Simulation summary

Within TASK, In₃AsS₃ [No. 8] is found to have a theoretical difference between the minimum direct gap and the fundamental gap with the TASK functional of 0.08 eV.
Within HSE06, AuSbS₂ [No. 14] is found to have a lattice thermal conductivity along the most conductive direction at room temperature from the Boltzmann transport equation with HSE06 of 1.11 W/(m K).
Within HSE06, Cd₂SeS [No. 122] is found to have a theoretical bandgap energy of 1.8 eV.
SnIrTa [No. 216] (temperature: 300, grain: 50) was studied in Boltzmann equation in PET-MAD, on a structure that the potential relaxed and DFT didn't, where its orientationally averaged lattice thermal conductivity κ_lat with grain-boundary scattering (d = 50 nm, T = 300 K, ML potential, BTE) equals 6.62 W/(m K).